First-principles data

## GeTiO4 in Cc, -2% biaxial strain in the (100) plane
DFT-HSE06 results
remark: without LO-TO splitting
highest optical phonon frequency at Γ: 1041 cm-1

## Ca2Sc2Si2O in I4/mmm
DFT-r2SCAN results
remark: without LO-TO splitting
highest optical phonon frequency at Γ: 450 cm-1

## CsKAsH in P3m1
DFT-PBEsol results
remark: without LO-TO splitting
highest optical phonon frequency at Γ: 1873 cm-1

## RbKAlF5 in Pmmm, +4.5% shear strain between [010] and [100]
DFT-r2SCAN results
remark: without LO-TO splitting
highest optical phonon frequency at Γ: 636 cm-1